Calculated properties

Calculations on a substitutional Ga impurity at the Al site in rhombohedral BiAlO3 (1 in 8) with M08-HX yield a computed maximum gap around the Fermi energy of 7.114 eV and a computed occupied-unoccupied gap of 7.114 eV.
With HSE06, we obtain for a (0 0 1)-oriented surface of orthorhombic LuSn2 (Cmcm) (4.3 Å film) (remark: doubtful: it includes the strain energy of another functional's geometry) a specific surface energy of 0.8 J m-2.
With PBEsol, we obtain for orthorhombic SrHN (Cmcm) an E_form of -0.8 eV/atom.
With HISS, we obtain for a substitutional Ga impurity at the Zn site (site 2 of 3) in orthorhombic BaZn5 (Cmcm) (1 in 20) a DOS near EF (about ±0.4 eV) of 0.292 states/eV per atom.
With HSEsol, we obtain for a (1 0 1)-oriented surface of tetragonal Hf5TiRh4 (P4/mmm) (9.6 Å film) (remark: doubtful: it includes the strain energy of another functional's geometry) a specific surface energy of 2.5 J m-2.
With r2SCAN, we obtain for cubic V3PtN (Pm-3m) a DOS near EF (about ±0.4 eV) of 0.908 states/eV per atom.
With LDA (VWN), we obtain for a substitutional As impurity at the Bi site in tetragonal Pt5GaBi (P4/mmm) (1 in 4) a DOS near EF (about ±0.4 eV) of 0.381 states/eV per atom.
Calculations on a (11-20)-oriented surface of rhombohedral HgIn4P4S (R3m) (4.2 Å film) with PBEsol yield a specific surface energy of 0.4 J m-2.
With PBEsol, we obtain for monoclinic In2HfSiO7 (Cm) a cell volume per atom of 14 Å3/atom.
Calculations on rhombohedral Eu2PBr (R-3m) with HSEsol yield a maximum local spin moment of 6.905 μ_B.
With LDA, we obtain for the (100) surface of HfGe2BiO8 (I-4m2) (10.2 Å film) a DOS near EF (about ±0.2 eV) of 0.211 states/eV per atom.
Calculations on a neutral N vacancy defect (next to 1 Mg and 3 Sc) in tetragonal MgSc6SnN8 (P-42m) (32-atom cell) with MS1 yield a net spin magnetic moment per cell of 1 μ_B and a maximum local spin moment of 0.100 μ_B.